First-principles data

Formula; Symmetry; Theory; Result
LaGeO2(PO4); P-1; r²SCAN+rVV10; "crystallographic density D_x 5.03 g/cm³; decomposition energy (negative if stable) 119 meV per atom; cohesive energy 5.96 eV/atom"
BeScON; Pca21; r²SCANh; computed band-gap energy 1.80 eV
Ti₂Ta₅Mn; Pn-3m; r2SCAN meta-GGA; "modulus of elasticity in shear 60 GPa; Young's modulus 161 GPa"
RhSiSb; Cmce; r²SCAN+rVV10; ΔH_f -0.25 eV/atom